Computed values

| crystal | case | theory | remark | electron barrier Φ_e at the interface with negative bound polarization charge [eV] | electron Schottky barrier height with polarization pointing toward the interface [eV] | p-type SBH (polarization away from the interface) [eV] | p-type SBH (polarization into the interface) [eV] |
|---|---|---|---|---|---|---|---|
| polar Pca2_1 Hf0.5Zr0.5O2(001) slab between the O faces of two IrO2(100) electrodes shorted together | 8 cation planes thick, ordered alloy, rutile IrO2 strained to fit the film, abrupt single-domain model, polarization counted from cubic fluorite, with 1/2 O removed and 1/2 F added for each outermost cation at its top interface, polarized away from the top interface | HSE06 band edges on the r²SCAN+rVV10 line-up | this method missed its lab check | 3.27 | 2.02 | 2.47 | 3.72 |